First-principles data

We ran LDA on a two-dimensional structure of W2S3Te (P2/m) (1 monolayer) (remark: doubtful) and found that its harmonic mean of the directional hole effective masses is 0.501 m_0.

When CaIrAl6 (P4/mmm) is calculated with HSE06, the computed bandgap energy is 0.0 eV.

We ran r2SCAN on the neutral Vac_Ag defect in Sc2PdAg (P4/mmm) (32-site supercell, all Δμ = 0 relative to the elemental phases) and found that its E_form is 1.3 eV.

We ran r2SCAN on the (100) surface of MgHgTe2 (Pmn21) (6.9 Å film) and found that its computed direct gap Eg,dir is 1.841 eV.